With RPBE//rev-vdW-DF2, we obtain for CHOH adsorbed on the (0001) face of ruthenium with an existing adlayer of 1.9 EtCp/nm² (1.59 nm² surface supercell) (remark: the same calculation in rev-vdW-DF2 missed its lab check on clean surfaces; an adsorbed state may be short-lived; the clean surface's cell may differ in width) an adsorption energy penalty vs. the clean surface (positive = weaker binding) of 0.30 eV.